First-principles data

Formula  Space group  System  Theory  Result
AlBN2  #38  -  PBE+D3(BJ)  lattice constant a 6.556 Å; b 2.763 Å; cell parameter along the c axis 15.00 Å; mass density 2.413 g/cm3; average nearest-neighbor distance 1.560 Å
Mg2GeSiO6  #146  [11-20]–[0001] shear strain: +1.5%  DFT (PBE)  average nearest-neighbor distance 1.865 Å; shortest O–neighbor distance in the first coordination shell 1.786 Å; longest O bond length in the first coordination shell 2.235 Å
Sr5W5Si6  #8  -  DFT (PBEsol)  mass density 6.870 g/cm3; average nearest-neighbor distance 2.629 Å; lattice constant a 10.62 Å; b 13.10 Å; cell parameter along the c axis 7.360 Å; conventional unit-cell parameter β 133.9 deg
δ2-molybdenum mononitride  -  +4.5% biaxial (0001) strain at constant perpendicular cell length  SevenNet-0 (machine-learned potential)  energy relative to the unstrained structure 84.19 meV/atom; mean in-plane stress σ∥ (positive = tensile) 26.54 GPa